DFT-HSE06 run on interstitial F near the a-HfO₂/a-InGaZn₄O₇ interface, 1.9 Å into the amorphous InGaZn4O7 from interface 1, bonded to 2 Zn at charge -1, Fermi level at the VBM of amorphous InGaZn4O7, against F2 molecules (remark: one site in one model; includes a wider rearrangement of the stack; the defect moves or rebonds away from this site; not checked against measurements) finished: ΔEf, charge state -1 = 0.03 eV
RPBE//rev-vdW-DF2 run on HCOO on acac-precovered Mo(110) (2.3 acac/nm²), 1.75 nm² cell, acac: acetylacetonate (remark: the same calculation in rev-vdW-DF2 missed its lab check on clean surfaces; the layer has a lower arrangement that the search missed) finished: energy of formation from H₂O(g), CH₄(g) and H₂(g) = 1.71 eV
r2SCAN+rVV10//rev-vdW-DF2 run on SiCl₂CH₃ surface species on NiSi(010) with Ni and Si in the outermost layer (axis lengths b < a < c) (remark: the same calculation in rev-vdW-DF2 missed its lab check) finished: formation energy (gas-phase reference states: CH₄, SiH₄, HCl, H₂) = -2.79 eV
DFT-HSE06 run on Ti on Si's site near the interface of SiO2 on Si0.75Ge0.25(001) strained to Si, 1.3 Å into the amorphous SiO2 from interface 1, at a site bonded to 4 O, Fermi level at the VBM of Si0.75Ge0.25, against hcp Ti and Si (remark: one site in one model; a hybrid's energy for a metal is a doubtful reference; not checked against measurements) finished: ΔEf, charge state 0 = -0.75 eV